RPBE//rev-vdW-DF2 run on the reaction CH3C(CH2)(CH3)N* → CH3C(CH2)CH3* + N* on Mo/Si-terminated tetragonal MoSi2(110) finished: activation barrier from the adsorbed reactant = 0.57 eV
transition-state theory on r²SCAN+rVV10 run on single Pd adatom on the Mo(110) surface (remark: this method missed its lab check on barriers) finished: rate per path of hopping in the easiest direction (25 °C) = 31000 s⁻¹, rate per path of hopping in the easiest direction (100 °C) = 1.1e+06 s⁻¹, rate per path of hopping in the easiest direction (250 °C) = 6e+07 s⁻¹, rate per path of hopping in the easiest direction (400 °C) = 5.6e+08 s⁻¹
r²SCAN + T-matrix and Boltzmann transport run on corundum-type Ga₂O₃, Zr-on-Ga substitution, 1×10²⁰ cm⁻³ of defects in the +1 charge state, neglecting phonon-carrier scattering (remark: this method missed its lab check on dopants that give free carriers; the defect's scattering is probably a little low) finished: mean phonon-defect scattering rate (1.5 THz) = 0.48 ns⁻¹, mean phonon-defect scattering rate (2 THz) = 1.8 ns⁻¹, mean phonon-defect scattering rate (3 THz) = 27 ns⁻¹, mean phonon-defect scattering rate (4 THz) = 78 ns⁻¹, mean phonon-defect scattering rate (6 THz) = 36 ns⁻¹, mean phonon-defect scattering rate (8 THz) = 86 ns⁻¹
transition-state theory on rev-vdW-DF2//r²SCAN+rVV10 run on bare Cu(111), HfCl4 adsorbed on a full inhibitor layer of acetylacetone (enol) (bound by Hacac → C5H7O2* + ½ H2; 2.7 per nm²), less one molecule per cell,, 1.48 nm² cell, gas at 10 Pa (remark: not checked against measurements; its electronic state is in doubt; the inhibitors move aside, over an unknown barrier; with estimated vibrations) finished: log10 of the equilibrium fractional coverage by the intact molecule, ignoring reactions (250 °C) = 0.0
DFT-PBEsol run on Si-doped, O-deficient polar orthorhombic Pca2_1 Hf₀.₅Zr₀.₅O₂ with Si on 3.12% of cation sites and uncompensated vacancies on 3.12% of O sites, σ = 0, single SQS configuration, Zr₁₆Hf₁₅SiO₆₂ (remark: not checked against measurements) finished: mean static permittivity (at fixed strain) = 25.1, mean optical permittivity = 5.79, static permittivity along the long axis a (at fixed strain) = 22.0, static permittivity along b (at fixed strain) = 26.8, static permittivity along the polar axis c (at fixed strain) = 26.4
detailed balance with unit sticking on optB88-vdW//rev-vdW-DF2 run on Si3H8 adsorbed on Si-terminated NiSi2(111) (remark: the same calculation in rev-vdW-DF2 missed its lab check on binding energies) finished: log10 of the desorption rate constant in s⁻¹ (200 °C) = 10.3, log10 of the desorption rate constant in s⁻¹ (300 °C) = 11.3, log10 of the desorption rate constant in s⁻¹ (400 °C) = 12.0
r²SCAN+rVV10 run on pristine AlN(101̄0), etch step CH3F(g) → CH3 (on 1 N) + F (on 1 Al) (CH3F breaking its C-F bond), computational cell spanning 0.93 nm² in the surface plane (remark: not checked against measurements) finished: adsorption energy before reaction (negative if bound) = -0.99 eV, reaction energy (from the separated reactants to the product) = -3.80 eV
PBEsol ΔSCF on r²SCAN+rVV10 geometries run on bare Ru(0001), C atom (in C5H5Ru; bonded to H, 2 C and Ru; one of 5 alike) of the adsorbed product of the step RuCp2 → Ru(C5H5)* + C5H5*, coverage 0.99 per nm² (remark: not checked against measurements; the product may have lower forms) finished: core-level C 1s binding-energy shift (relative to C bonded to H, 2 C and Ru in gaseous RuCp2, after adding the adsorbate-free surface's work function) = -0.47 eV
r²SCAN+rVV10 on rescaled rev-vdW-DF2 geometries run on one ruthenium atom incorporated on the titanium sublattice of Ti₅Si₃ at 5.1 Å below the Si/Ti-terminated (0001) face (remark: the same calculation in rev-vdW-DF2 missed its lab check on pure metals; the slab may have a lower magnetic state) finished: substitution energy (Ru taken from solid Ru, Ti returned to solid Ti) = 0.75 eV
DFT-r2SCAN run on amorphous indium-gallium oxide (1:5 In:Ga), O atom (bonded to 3 Ga; 3.17 Å from the defect) at an O vacancy (charge 0; the missing O was bonded to 3 Ga; nearest metals Ga at 1.5 Å, Ga at 1.8 Å, Ga at 2.1 Å, Ga at 3.2 Å and Ga at 3.5 Å) (remark: not checked against measurements; a learned potential made the glass; with the core hole its sign may differ) finished: initial-state O 1s binding-energy shift (relative to its element's mean in the defect-free film) = -0.06 eV, initial-state O 1s binding-energy shift (relative to the same atom without the defect) = -0.05 eV
B2GP-PLYP-D3(BJ)//ωB97X-D3(BJ) run on the gas-phase dissociative ionization e⁻ + SeHPh → SeH + Ph⁺ + 2 e⁻ (remark: not checked against measurements) finished: thermochemical threshold energy at 0 K = 11.35 eV
r²SCAN+rVV10 run on CO adsorbed on fluorinated anatase TiO₂(101), with 5.2 terminal F and 5.2 bridging F per nm², molecular adsorption, coverage 0.86 nm⁻² finished: deformation energy of the surface = 0.01 eV, deformation energy of the adsorbate = 0.00 eV, interaction energy of the deformed adsorbate and surface = -0.16 eV, nonlocal dispersion term of the adsorption energy = -0.09 eV, zero-point energy change on adsorption = 0.02 eV, highest harmonic wavenumber of the adsorbate = 2201 cm-1
rev-vdW-DF2 run on NiSi(111) slab with one Pd atom substituted at the Ni site 0.3 Å below its Ni/Si-terminated surface, indexed with b < a < c (remark: this method missed its lab check on pure metals) finished: substitution energy (Pd taken from solid Pd, Ni returned to ferromagnetic solid Ni) = -0.22 eV, segregation energy (from the like site 4.0 Å deep, negative if this site is favored) = -0.45 eV
HSE06 on r²SCAN geometries run on amorphous In-Ga-Zn oxide (In:Ga:Zn = 5:1:6), O atom (bonded to 2 In and 1 Ga; 1.63 Å from the defect) at an O vacancy holding two H (charge +2; as one H on metal and a hydroxyl; the missing O was bonded to 3 In; nearest metals In at 2.0 Å, In at 2.3 Å, In at 2.6 Å, In at 2.9 Å and In at 3.3 Å) (remark: such values missed their lab check; a learned potential made the glass) finished: quadrupole coupling C_Q of ¹⁷O = 3.97 MHz
ωB97X-D3(BJ) run on gaseous SiH2(SH)⁺, singlet, cation of: dihydrido(sulfanyl)silicon finished: zero-point energy = 0.717 eV, lowest harmonic wavenumber = 515 cm-1, highest harmonic wavenumber = 2703 cm-1
PBE0-D3(BJ)//ωB97X-D3(BJ) run on F⁻ production by DEA to gas-phase SnF₄(CO) with SnF₃(CO) as the neutral fragment (remark: not checked against measurements) finished: thermochemical threshold energy at 0 K = 1.28 eV
scalar-relativistic r²SCAN run on an isolated pair of neutral Na and Pb atoms, lowest electronic state found, the interaction energy over the bare nuclei's repulsion (remark: not checked against measurements) finished: screening function (0.6 Å apart) = 0.0356, screening function (0.7 Å apart) = 0.0247, screening function (0.8 Å apart) = 0.0178
CCSD(T)//ωB97X-D3(BJ) run on gaseous Mn(CO)3, name: tricarbonylmanganese (remark: not checked against measurements; spin-contaminated; a ground state's spin is unsure) finished: adiabatic electron affinity = 1.32 eV
DFT-r2SCAN run on amorphous InGaZnO_x (In/Ga/Zn molar ratio 2/2/1), O atom (bonded to 1 In, 2 Ga and 1 Zn at 1.88 to 2.26 Å), defect-free, melt-quenched sample 6 (remark: such values missed their lab check; a learned potential made the glass; the sign means little, as η is near 1) finished: quadrupole coupling C_Q of ¹⁷O = 3.08 MHz, field-gradient asymmetry η = 0.95
DFT-PBEsol run on Ir(111) with 25% of its top-layer atoms replaced by In (remark: the added element's arrangement is assumed) finished: work function = 4.86 eV
RPBE run on C interstitial at the Σ9 [11̄0](114) symmetrical tilt boundary in bcc W, GB coverage: 1 C/(0.21 nm²), loading: tension along the GB normal, T: 0 K, lateral lattice: fixed, bicrystal: 34 sites, min. width: 4.5 Å, GB spacing: 13 Å (remark: not checked against measurements; usually a few % past an instability) finished: ideal tensile strength (the highest normal stress) = 37.9 GPa
DFT-r2SCAN run on heavily indium-doped 3C-SiC (F-43m, doping concentration 1.5×10²¹ cm⁻³, 3.12% C-site substitution), neutral dopants arranged periodically, fixed undoped r2SCAN cell, without spin-orbit interaction (remark: not checked against measurements) finished: computed mean energy of the majority-spin In p level in the gap (above the valence band edge) = 1.50 eV, computed bottom of the majority-spin In p level in the gap (above the valence band edge) = 1.13 eV, computed top of the majority-spin In p level in the gap (above the valence band edge) = 1.79 eV, filling of the majority-spin In p level in the gap = 100 %, share on In of the majority-spin In p level in the gap = 31 %
HSE06 on r²SCAN+rVV10 geometries run on zinc blende AlN with Sc on 16.7% of the cation sites, stress-free, one quasi-random Al40Sc8N48 cell (remark: not checked against measurements) finished: highest filled level relative to the wurtzite phase's (aligned at the anions) = -0.23 eV, lowest empty level relative to the wurtzite phase's (aligned at the anions) = -1.04 eV
PBEsol + harmonic transition-state theory on rescaled r²SCAN geometries and vibrations run on V in No. 229, N diffusing interstitially (remark: the same calculation in r2SCAN missed its lab check on diffusivities; run without spin, though r2SCAN would give the crystal moments) finished: log10 of the diffusivity in m²/s (100 °C) = -27.1, log10 of the diffusivity in m²/s (400 °C) = -18.0, log10 of the diffusivity in m²/s (800 °C) = -13.7, activation energy of diffusion (Arrhenius slope at 400 °C) = 1.52 eV, log10 of the diffusion prefactor D0 in m²/s (400 °C) = -6.6